Calculated properties

orthorhombic Mg1 O2 Zn1 (Pmc2₁), neutral oxygen-site vacancy (V_{O}) (site 1 of 2), 32-site supercell | r²SCAN | average outward relaxation of the first-neighbor shell around the defect -0.088 Å | largest displacement of a host atom 0.263 Å
tetragonal In1 Mg1(1 1 0) slab (P4/mmm), thickness t = 14.0 Å | PBEsol | N(E) within ~0.2 eV of EF 0.466 states/eV per atom
SrCaSbI (P4/mmm), (110) surface, 13.2 Å film | PBE+D3(BJ) (remark: doubtful: it includes the strain energy of another functional's geometry) | surface energy 0.40 J m-2
orthorhombic Cl1 O1 V1 (Pmmn) | LDA | N(E) within ~0.2 eV of EF 0.839 states/eV per atom | spin polarization around the Fermi energy 100 % | largest atomic spin magnetic moment 2.101 Bohr magnetons; vs experimental value: ordered moment = 1.48 μB (orthorhombic, for V, 4 K)
CoFe (Cmme) | WC | N(E) within ~0.2 eV of EF 1.048 states/eV per atom | average vF 2.813 10⁵ m/s | spin polarization around the Fermi energy -63.88 % | largest atomic spin magnetic moment 2.503 Bohr magnetons; vs experimental value: CoFe (ordered CsCl type, Pm-3m): ordered moment = 3.05 μB (for Fe, approximate)
trigonal Ge2 Se2 Sn1 Te1(11-20) slab (P3m1), thickness t = 8.3 Å | PBEsol | calculated band-gap energy 0.76 eV
monoclinic Al1 B1 P2(1 0 0) slab (C2/m), thickness t = 11.7 Å | PBEsol | surface energy 0.79 J m-2
rhombohedral Ge2 N4 Sn1 (R3m) | PBE | volume per atom 11.4 Å^3/atom